Calculated properties

crystal, symmetry, system, method, remark, result
gas-phase dissociation SiMe2Cl⁻ → SiMe2 + Cl⁻, -, -, ωB97M-V//ωB97X-D3(BJ), not checked against measurements, energy of dissociation at 0 K 1.70 eV
a-SiO2 surface at a coverage of 4.1 OH/nm², -, "band of the Si-O stretch of OH bonded to Si (mixed with the motion of the slab's own bonds; the higher in wavenumber of 2 such; one mode per cell) at the reacting site before the step O-H* + SiH2I2 → O-SiH2I* + HI, 1.5 nm² surface cell", DFT (PBEsol), "not checked against measurements; one small patch, and a learned potential made the glass; rough, from few k-points", IR intensity per cell summed over both in-plane directions 29 km/mol
wurtzite ZnO, P63mc, "vacancy of O next to a vacancy of O, net spin 0 μB at charge +2 and 1 μB at charge +1", hybrid DFT (HSE06), "one charge is never the lowest (negative U); such barriers missed their lab check, and real ones can be far lower", classical hole capture barrier at charge +1 from the configuration coordinate diagram 0.20 eV
clean NiAl(110), -, "surface Ni atom (bonded to 6 Al and 3 Ni, and to C of the adsorbate; 0.2 Å below the adsorbate-free surface's top heavy atom) beside intact adsorbed CO2, adsorption density 1.08 nm⁻²", r2SCAN on r2SCAN+rVV10 geometries, "at best metastable, as a reacted form is lower", "initial-state Bader charge of Ni (no core hole) -1.39 e; Ni Bader charge (core-hole state, incl. hole charge) -0.70 e"
4H-SiC, P63mc, "Si on C's site next to a vacancy of C, 4H polytype, charge +2, C1 symmetry, local vibrational mode: the highest of 2, in a phonon gap", DFT (r2SCAN), -, mode kinetic energy fraction on the defect Si 0.44; E_kin(atom)/E_kin(mode) for one Si at 2.15 Å from the defect Si 0.24; E_kin(atom)/E_kin(mode) for one Si at 2.16 Å from the defect Si 0.15; angle between the c axis and the displacement of the defect Si atom 27 degrees
wurtzite-structure AlN with an overall cation-site In fraction of 16.7% and the dopants filling adjacent cation layers along c in turn, -, "fully relaxed Al40In8N48 supercell, single-domain", DFT (LDA), not checked against measurements, elastic constant C11 349 GPa; elastic constant C12 133 GPa; elastic constant C13 110 GPa; elastic constant C33 362 GPa; elastic constant C44 94 GPa
reactant complex (RC) for the abstraction AlF3(g) + CH3(g) → AlF2(g) + CH3F(g), -, spin doublet, ωB97M-V//ωB97X-D3(BJ), not checked against measurements, "H(298 K) − ΣH(free reactants, 298 K) -43.9 kJ/mol"
gas-phase reaction Ge(NiPr2)4 → GeH(NiPr2)3 + iPrN=CMe2, -, -, PBE0-D3(BJ), -, "absolute wavenumber of the transition state's imaginary normal mode 587 cm^-1; C-H distance of the breaking bond at the TS 1.296 Å; Ge-N distance of the breaking bond at the TS 2.512 Å; dTS(Ge-H), forming bond 1.765 Å"